We ran r2SCAN+U on MnO10Pa4 (No. 87) (remark: the magnetic order is undecided) and found that its largest atomic moment is 4.45 μB, its magnetisation is 0.18 T, its size of the spin polarisation at Fermi level is 99 % and its lead of parallel spins over the best other order is -7 meV per magnetic atom.
We ran Boltzmann equation in the hybrid HSE06 on Ca2La2In2N (I41/amd) (remark: without scattering by electrons; metallic, and in good metals electrons carry most of the heat; the lattice part leaves out scattering by electrons, so may be too high) and found that its ratio of the best direction's lattice thermal conductivity to the worst's at 300 K by the Boltzmann equation in HSE06 is 1.35, its lattice thermal conductivity in its worst direction at 300 K by the Boltzmann equation in HSE06 is 1.46 W/(m K) and its mean lattice thermal conductivity in HSE06 at 300 K is 1.8 W/(m K).
We ran r2SCAN+rVV10 on Al3As2CuSe2 (No. 115) and found that its volume is 22.0 Å³ per atom.
We ran HSE on As2CuGa3Te2 (No. 115) and found that its least vertical distance from the electrons' band to the next, near its edge, in HSE06, up to 5 eV is 0.56 eV.
We ran HSE06+D3 on calcium hydroxide chloride (No. 186) and found that its magnetic moment is 0.00 μB per atom.
When In2NZr6 (No. 225) is calculated with r²SCAN, the density is 7.19 g/cm³, the energy above competing phases is 79 meV/atom, the cohesive energy is 5.49 eV/atom and the states at Fermi level is 0.92 per eV per atom.
We ran r²SCAN on HfO8Ti3 (No. 2) and found that its formation energy is -3.40 eV per atom.
When NdP3Zn3 (No. 194) is calculated with HSE (remark: 4f levels left out), the computed least direct gap is 1.76 eV.
When N3NaSi2 (No. 36) is calculated with r2SCAN with the gap of HSE06, with independent particles, the highest principal refractive index at 633 nm is 1.99.
When HgTe2Y3 (No. 71) is calculated with r2SCAN+rVV10, with independent particles, the film's extinction coefficient k at 365 nm is 1.71 and the film's refractive index n at 365 nm is 2.41.
We ran r²SCAN on Ca2La2MgTi3O12 (P1) and found that its formation energy is -3.49 eV per atom.
We ran r2SCAN+rVV10 on wurtzite LiBr (P63mc) and found that its density is 2.94 g/cm³, its energy above competing phases is 13 meV/atom and its cohesive energy is 3.27 eV/atom. As measured, LiBr (Fm-3m) has a density of 3.464 g/cm³ (298 K, given as specific gravity) and a cohesive energy of 3.2258 eV per atom (298.15 K, atomisation enthalpy at 298 K).
We ran r²SCAN on GaMn2Zn (No. 123) and found that its formation energy is -0.19 eV per atom.
We ran r2SCAN+rVV10 on Bi16O25 (No. 121) and found that its volume is 16.2 Å³ per atom.
When the (100) facet of GePd8 (No. 139) is calculated with r2SCAN+rVV10, the surface energy is 1.95 J/m².
We ran linear response in r2SCAN on BMoNb (No. 63) and found that its electron-phonon coupling λ in r2SCAN, with any correction for spin-orbit coupling is 0.32.
When As3In5S3 (No. 25) (temperature: 300) is calculated with HSE, the lattice thermal conductivity in its best direction at 300 K by the Boltzmann equation in HSE06 is 8.67 W/(m K), the mean lattice thermal conductivity with one isotope of each element at 300 K by the Boltzmann equation in HSE06 is 5.93 W/(m K), the share of the heat-carrying phonons' scattering that is by four-phonon collisions at 300 K by the Boltzmann equation in HSE06 is 29.5 %, the free path beyond which half of the heat is carried at 300 K by the Boltzmann equation in HSE06 is 138.2 nm, the lattice thermal conductivity along a at 300 K by the Boltzmann equation in HSE06 is 8.67 W/(m K) and the lattice thermal conductivity along b at 300 K by the Boltzmann equation in HSE06 is 3.31 W/(m K).
When Lu2MoO6 (No. 15) (gap: HSE06, wavelength: 589, thickness: 500) is calculated with r2SCAN with independent particles and HSE06's gap, at long wavelengths, the long-wave refractive index by independent particles is 2.17 and the long-wave birefringence by independent particles is 0.111.
We ran strained cells' stresses (r2SCAN) on GaKSb4 (No. 62) and found that its longitudinal modulus, as AMSET was given it is 46 GPa.
We ran PBE0 on Ca2SnO4 (Pbam) and found that its computed band gap is 5.27 eV. In the lab, Ca2SnO4 (Pbam) shows a band gap of 5.05 eV.
When LuBiSe2 (R-3m) is calculated with r2SCAN+rVV10, the formation energy is -1.26 eV per atom.
We ran G₀W₀@r2SCAN on wurtzite-derived N3PZn2 and found that its computed excess of the least direct gap over the band gap by G0W0, before the exciton is 0.84 eV.
We ran r²SCAN on the (10-11) surface of Sc5MgIn3 (P63/mcm) (remark: perhaps lowered by a distortion) and found that its surface energy is 1.31 J/m².
We ran r2SCAN+U on Li4CrCl6F (R3m) (temperature: 300) and found that its share of the heat-carrying phonons' scattering that is by four-phonon collisions at 300 K by the Boltzmann equation in r2SCAN+U is 12.5 % and its free path beyond which half of the heat is carried at 300 K by the Boltzmann equation in r2SCAN+U is 32.0 nm.
When Cr4InS8 (No. 216) is calculated with r²SCAN, the depth of absorption at 30.4 nm by TDDFT is 82.4 nm, the depth of absorption at 58.4 nm by TDDFT is 11.9 nm, the reflectance at 30.4 nm by TDDFT is 0.14 % and the reflectance at 58.4 nm by TDDFT is 13.6 %.
We ran Meep, on r2SCAN+rVV10 on BiIn2Sb (No. 122) and found that its contrast of the mask's dense lines is 92.9 % and its mask's difference in best focus between two pitches is 16.4 nm.
We ran r2SCANh on alpha-niobium(IV) oxide and found that its static dielectric constant is 25.7. Experimentally, it has a static permittivity of 17.5 (low-temperature tetragonal, along c, 298 K, IR reflectance oscillator fit).
We ran r2SCAN+U on the (311) facet of Fe4MnO8Zn (No. 216) (remark: may be polar) and found that its surface energy is 1.42 J/m².
When La3NS3 (Pnma) is calculated with Boltzmann equation in the hybrid HSE06, the share of the lattice thermal conductivity that is tunnelling between modes at 300 K by the Boltzmann equation in HSE06 is 9.00 %, the ratio of the best direction's lattice thermal conductivity to the worst's at 300 K by the Boltzmann equation in HSE06 is 2.60, the lattice thermal conductivity in its worst direction at 300 K by the Boltzmann equation in HSE06 is 1.33 W/(m K), the mean width of the phonons, as a share of their frequency, at 300 K by the Boltzmann equation in HSE06 is 2.00 % and the mean lattice thermal conductivity in HSE06 at 300 K is 2 W/(m K).
We ran r²SCAN on WFe2 (P63/mmc) and found that its bulk modulus is 228 GPa.
When Hf3SnO8 (P1) (temperature: 300) is calculated with Boltzmann equation in r2SCAN, the mean lattice thermal conductivity at 300 K by the Boltzmann equation in r2SCAN is 7.06 W/(m K), the lattice thermal conductivity in its worst direction at 300 K by the Boltzmann equation in r2SCAN is 6.08 W/(m K), the ratio of the best direction's lattice thermal conductivity to the worst's at 300 K by the Boltzmann equation in r2SCAN is 1.26, the mean width of the phonons, as a share of their frequency, in r2SCAN at 300 K is 1.7 % and the share of the lattice thermal conductivity that is tunnelling between modes in r2SCAN at 300 K is 4.55 %.
We ran r2SCAN+rVV10 with independent particles and G0W0's gap, where absorption reaches 1 per μm on chalcostibite copper antimony disulphide (gap: G0W0, wavelength: 589, thickness: 30) (remark: by direct transitions alone, 0.09 eV above the indirect gap) and found that its photon energy at which absorption reaches 1 per μm is 1.26 eV.